Calculated properties

compound & space group & case & measured & functional & result \\
\hline
CaAgCdSi$_{2}$ & I$\bar{4}$m2 & - & - & MACE-MPA-0 (machine-learned potential) & energy of formation -0.24 eV per atom \\
Ta$_{4}$NbTiC$_{3}$ & P3m1 & - & - & MACE-MPA-0 (machine-learned potential) & elastic constant C44 71.85 GPa; Poisson's ratio (Hill average) 0.317; longitudinal speed of sound in a polycrystal 5.656 km/s; transverse speed of sound in a polycrystal 2.927 km/s; elastic Debye temperature 407.4 K \\
Mg$_{2}$SiGeBi$_{4}$ & I$\bar{4}$ & - & - & PBEsol & lowest optical phonon at the zone centre (negative if imaginary) 16.38 cm⁻¹ \\
ScAlPAs & R3m & - & - & MS1 & calculated band gap 1.34 eV \\
CdCo$_{2}$P$_{2}$ & I4/mmm & biaxially strained by +0.75% in the (100) plane & - & MACE-MPA-0 (machine-learned potential) & lowest optical phonon at the zone centre (negative if imaginary) 108.3 cm⁻¹ \\
ScPdPtZn & F$\bar{4}$3m & - & - & LDA & density of states within about 0.2 eV of the Fermi level 0.494 states/eV per atom; mean Fermi velocity 6.062 10⁵ m/s \\
BaSnN2 & P4/nmm, no. 129 & same cell size and shape as BaTiN2 & - & HSE06 & calculated smallest direct gap 1.235 eV \\
Sc$_{3}$AlN$_{4}$ & Pm$\bar{3}$m & -2.25% strain along [001], no Poisson relaxation & - & PET-OMAD-S (machine-learned potential) & energy relative to the unstrained cell 7.646 meV/atom; uniaxial stress, positive in tension -10.76 GPa \\
Ta$_{2}$Nb$_{4}$C$_{3}$ & P3m1 & - & - & PBEsol & volume 13.8 Å³ per atom \\
V2Al3Zn3 & C222 & - & - & PBEsol+SOC & density of states within about 0.4 eV of the Fermi level 0.769 states/eV per atom; largest spin moment on one atom 0.582 μB; largest orbital moment on one atom, in size 0.008 μB \\
HfZr$_{2}$NbN$_{4}$ & P3m1 & - & - & r²SCAN & energy of formation -1.71 eV per atom \\
Y$_{2}$Ga$_{2}$AlN$_{5}$ & R$\bar{3}$m & - & - & r2SCAN+rVV10 & energy of formation -1.04 eV per atom \\
Ag$_{4}$Si & I$\bar{4}$2m & - & - & SOGGA & resistivity times mean free path, ρλ (along c) 35.54 10⁻¹⁶ Ω m² \\
L12 CoPt$_{3}$ & - & - & - & r²SCAN & lowest optical phonon at the zone centre (negative if imaginary) 112.5 cm⁻¹ \\
Ti$_{2}$WMoS$_{2}$Se$_{6}$ & Pmm2 & biaxially strained by +1% in the (010) plane & - & vdW-DF-cx & density of states within about 0.4 eV of the Fermi level 0.576 states/eV per atom \\
Ca$_{4}$SeTe$_{3}$ & Cmmm & - & - & PBEsol & bulk modulus 43 GPa \\
Ag2HgCl2Br2 & C2 & - & - & r²SCAN & shortest distance from Br to its first shell of neighbours 2.609 Å; longest distance from Br to its first shell of neighbours 2.740 Å \\
gamma′-trinickel aluminide & Pm$\bar{3}$m & - & saturation moment per atom 0.0563 μB (magnetization measurement) & HSE06 & net moment 0.30 μB per atom \\
Zr5Ga & P4/mmm & - & - & r²SCAN & energy of formation -0.16 eV per atom \\
CuAgZnGeS$_{4}$ & I$\bar{4}$ & strained +2.25% in shear between [110] and [001] & - & PBEsol & calculated smallest direct gap 0.305 eV \\
Ta$_{5}$V & P$\bar{3}$m1 & - & - & SevenNet-0 (machine-learned potential) & volume 17.5 Å³ per atom \\
TiSiC$_{2}$ & P3m1 & at 12 GPa & - & PBEsol & calculated band gap 0.94 eV \\
Ta$_{3}$In$_{3}$Al$_{2}$ & P$\bar{6}$2m & - & - & PBEsol & density of states within about 0.2 eV of the Fermi level 0.489 states/eV per atom; shear modulus (Hill average) 46.22 GPa; Young's modulus (Hill average) 123.9 GPa; elastic constant C11 151.4 GPa; elastic constant C12 108.0 GPa; elastic constant C13 105.8 GPa \\
Sr3FeCu2O6 & C2/m & on the lattice of Ca3FeCu2O6 & - & r²SCAN & net moment 0.29 μB per atom \\